| compound | symmetry | method | remark | ΔH_mix relative to BiAsSe (C2/m) and SbAsSe (C2/m) [meV atom⁻¹] |
|---|---|---|---|---|
| BiSbAs2Se2 | C2/m | DFT-LDA | doubtful: it includes the strain energy of another functional's geometry | 3.662 |
| Bi₃SbAs₄Se₄ | Cm | r2SCAN0 | doubtful: it includes the strain energy of another functional's geometry | 1.485 |